First-principles data

Crystal  Space group  Method  Remark  Result  expt.
Pt4O4Se3S  P3m1  rVV10  -  elastic constant C44 32.46 GPa; highest zone-centre vibration of the computed cell 399.1 cm⁻¹; energy of mixing from PtOSe and PtOS in the P3m1 structure -0.036 meV/atom  -
HgCd2Se3  P3m1  PET-OMat-S (machine-learned potential)  -  elastic constant C44 13.02 GPa; Poisson's ratio (Hill average) 0.345; longitudinal speed of sound in a polycrystal 3.227 km/s; transverse speed of sound in a polycrystal 1.569 km/s; elastic Debye temperature 168.5 K  -
YInAlGaO6  R3  MACE-MPA-0 (machine-learned potential)  -  elastic constant C44 71.06 GPa; highest zone-centre vibration of the computed cell 653.5 cm⁻¹; energy of mixing from In2AlGaO6 and Y2AlGaO6 in the R3 structure 18.52 meV/atom; Poisson's ratio (Hill average) 0.274; longitudinal speed of sound in a polycrystal 6.413 km/s; transverse speed of sound in a polycrystal 3.577 km/s  -
In7P2As5  R3m  GFN1-xTB (tight binding)  -  elastic constant C44 13.16 GPa; Poisson's ratio (Hill average) 0.374; Vickers hardness (empirical estimate) 2.358 GPa  -
PtMgO2  R-3m  MACE-MPA-0 (machine-learned potential)  -  elastic constant C44 47.34 GPa  -
InScYN3  I4mm  PET-OMAD-S (machine-learned potential)  -  elastic constant C44 110.3 GPa; Poisson's ratio (Hill average) 0.243; longitudinal speed of sound in a polycrystal 6.993 km/s; transverse speed of sound in a polycrystal 4.072 km/s; elastic Debye temperature 575.9 K  -
CdPbTe2  R-3m  PBE  -  elastic constant C44 19.88 GPa  -
RbCsCl2  P4/mmm  PET-OMat-S (machine-learned potential)  -  elastic constant C44 4.54 GPa; Poisson's ratio (Hill average) 0.284; longitudinal speed of sound in a polycrystal 2.771 km/s; transverse speed of sound in a polycrystal 1.522 km/s; elastic Debye temperature 146.1 K  -
PdCoFe2  P4/mmm  PET-OMat-S (machine-learned potential)  -  elastic constant C44 90.04 GPa  -
VSiC2  P3m1  MACE-MPA-0 (machine-learned potential)  -  elastic constant C44 42.88 GPa  -
Zn3BeS3Se  R3m  PET-MAD-S 1.6 (machine-learned potential)  -  elastic constant C44 33.87 GPa  -
Cd2Zn2TeSe3  R3m  PET-OMAD-S (machine-learned potential)  -  elastic constant C44 16.36 GPa; highest zone-centre vibration of the computed cell 226.5 cm⁻¹; Poisson's ratio (Hill average) 0.340; longitudinal speed of sound in a polycrystal 3.713 km/s; transverse speed of sound in a polycrystal 1.830 km/s; elastic Debye temperature 204.9 K  -
AlGaNP  P3m1  PBE  doubtful  elastic constant C44 52.32 GPa; Poisson's ratio (Hill average) 0.286; Vickers hardness (empirical estimate) 8.259 GPa; longitudinal speed of sound in a polycrystal 6.928 km/s; transverse speed of sound in a polycrystal 3.791 km/s; elastic Debye temperature 505.2 K  -
Ge3Sn3P2N6  P-6  PET-MAD-S 1.6 (machine-learned potential)  -  elastic constant C44 31.99 GPa; highest zone-centre vibration of the computed cell 812.2 cm⁻¹  -
Cd5S4Te  R3m  Stillinger-Weber (force field)  -  elastic constant C44 32.24 GPa  -
PtScMgSi  P6_3mc  MACE-MPA-0 (machine-learned potential)  -  elastic constant C44 51.75 GPa  -
NaKI2  R-3m  PET-OMat-S (machine-learned potential)  -  elastic constant C44 8.55 GPa; Poisson's ratio (Hill average) 0.279; longitudinal speed of sound in a polycrystal 2.580 km/s; transverse speed of sound in a polycrystal 1.428 km/s; elastic Debye temperature 138.2 K  -
AlGaInScO6  R3  SevenNet-l3i5 (machine-learned potential)  -  elastic constant C44 76.70 GPa; highest zone-centre vibration of the computed cell 653.9 cm⁻¹; energy of mixing from ScIn2AlO6 and ScGa2AlO6 in the R3 structure 22.41 meV/atom; Poisson's ratio (Hill average) 0.305; longitudinal speed of sound in a polycrystal 7.404 km/s; transverse speed of sound in a polycrystal 3.919 km/s  -
W3Ta  R-3m  EAM (force field)  -  elastic constant C44 125.7 GPa; Poisson's ratio (Hill average) 0.297; longitudinal speed of sound in a polycrystal 4.932 km/s; transverse speed of sound in a polycrystal 2.650 km/s; elastic Debye temperature 347.6 K  -
AuAlO2  R-3m  MACE-MPA-0 (machine-learned potential)  -  elastic constant C44 43.30 GPa  -
SnFe8GeSi6  R3  PET-OMat-S (machine-learned potential)  -  elastic constant C44 105.3 GPa; highest zone-centre vibration of the computed cell 432.8 cm⁻¹; energy of mixing from Fe4GeSi3 and Fe4SnSi3 in the R3 structure 6.841 meV/atom  -
ferroelectric LiNbO3  R3c  PBEsol  -  elastic constant C44 61.70 GPa; Poisson's ratio (Hill average) 0.258; longitudinal speed of sound in a polycrystal 6.637 km/s; transverse speed of sound in a polycrystal 3.792 km/s; elastic Debye temperature 572.8 K  C44 = 59.63 GPa (single crystal, constant electric field, Brillouin scattering), Poisson's ratio = 0.25, longitudinal speed of sound = 6.57 km/s (acoustic velocity for backward Brillouin scattering), transverse speed of sound = 3600 m/s (single crystal, quasi-shear wave, about 5 deg from Z axis in Y-Z plane), Debye temperature = 560 K (calorimetric, approximate; same value from elastic constants)
Ga2TeS  P-6m2  PBE+D3(BJ)  doubtful  elastic constant C44 12.24 GPa; Poisson's ratio (Hill average) 0.261  -
HfRhSi  P-62m  PET-MAD-S 1.6 (machine-learned potential)  -  elastic constant C44 107.4 GPa; highest zone-centre vibration of the computed cell 370.6 cm⁻¹; Poisson's ratio (Hill average) 0.267; longitudinal speed of sound in a polycrystal 5.335 km/s; transverse speed of sound in a polycrystal 3.008 km/s; elastic Debye temperature 399.4 K  -
Al2In3AsSb4  R3m  PET-OMat-S (machine-learned potential)  -  elastic constant C44 19.35 GPa; Poisson's ratio (Hill average) 0.284; Vickers hardness (empirical estimate) 3.224 GPa; longitudinal speed of sound in a polycrystal 3.800 km/s; transverse speed of sound in a polycrystal 2.087 km/s; elastic Debye temperature 217.0 K  -
Zn3STe2  P3m1  MACE-MPA-0 (machine-learned potential)  -  elastic constant C44 15.92 GPa  -
KYF4 (potassium yttrium tetrafluoride)  R-3m  SevenNet-l3i5 (machine-learned potential)  -  elastic constant C44 25.18 GPa; Poisson's ratio (Hill average) 0.267; longitudinal speed of sound in a polycrystal 4.983 km/s; transverse speed of sound in a polycrystal 2.809 km/s; elastic Debye temperature 365.0 K  -
GaIn2AlO6  R3  SevenNet-l3i5 (machine-learned potential)  -  elastic constant C44 70.08 GPa; highest zone-centre vibration of the computed cell 637.8 cm⁻¹; energy of mixing from In3GaO6 and Al3GaO6 in the R3 structure 49.20 meV/atom; Poisson's ratio (Hill average) 0.315; longitudinal speed of sound in a polycrystal 6.752 km/s; transverse speed of sound in a polycrystal 3.510 km/s  -
Y2Be3As4  P-6m2  MACE-MPA-0 (machine-learned potential)  -  elastic constant C44 25.42 GPa; highest zone-centre vibration of the computed cell 638.6 cm⁻¹  -
TiTa2NbC4  R3m  PET-OMAD-S (machine-learned potential)  -  elastic constant C44 193.5 GPa  -
In3Sb2P  I-4m2  PBE  doubtful  elastic constant C44 24.78 GPa; Poisson's ratio (Hill average) 0.326; Vickers hardness (empirical estimate) 2.503 GPa; longitudinal speed of sound in a polycrystal 3.518 km/s; transverse speed of sound in a polycrystal 1.787 km/s; elastic Debye temperature 185.9 K  -
HfPtBi  I4mm  SevenNet-0 (machine-learned potential)  -  elastic constant C44 17.06 GPa; Poisson's ratio (Hill average) 0.389; longitudinal speed of sound in a polycrystal 2.959 km/s; transverse speed of sound in a polycrystal 1.262 km/s; elastic Debye temperature 149.1 K  -